DFT results

Crystal & Space group & System & Method & Remark & Result \\
\hline
AgCu$_{2}$PTe$_{4}$ & I$\bar{4}$2m, No. 121 & - & PBEsol & - & V/N 26.3 Å3/atom \\
δ-Pd2Al3 & P-3m1 & - & PBEsol & - & V/N 15.8 Å3/atom \\
In5AlN3P3 & P3m1 & +5.4% shear strain between [0001] and [1-100] & PET-OMat-S (machine-learned potential) & - & strain energy 5.517 meV/atom; shear stress τ 1.633 GPa \\
HfTiSnPtSe$_{8}$ & P2/m, No. 10 & - & r²SCAN+D3(BJ) & doubtful: the cell and its end members may not have kept one structure & formation energy referenced to the P2/m phases of Hf$_{2}$SnPtSe$_{8}$ and Ti$_{2}$SnPtSe$_{8}$ 0.815 meV/atom \\
Y$_{3}$Hg$_{2}$Ga & P4/mmm, No. 123 & - & PBEsol & - & bulk modulus K 73 GPa \\
VTaO$_{4}$ & I4$_{1}$md, No. 109 & - & PBEsol & - & DOS within ~0.4 eV of E$_{F}$ 0.354 states/eV per atom; spin polarisation of the electronic states near the Fermi level 94.01 %; maximum phonon frequency at Γ (simulation cell) 797.2 cm-1; highest spin magnetic moment among all atomic sites 1.496 Bohr magnetons \\
BiSbSe$_{3}$ & P2/m, No. 10 & - & LDA & doubtful: it includes the strain energy of another functional's geometry & formation energy referenced to the R$\bar{3}$m phases of Bi$_{2}$Se$_{3}$ and Sb$_{2}$Se$_{3}$ 1.774 meV/atom \\
Ca$_{2}$VO$_{4}$ & Fd$\bar{3}$m, No. 227 & - & PBEsol+SOC & - & magnetic moment 0.14 μB/atom \\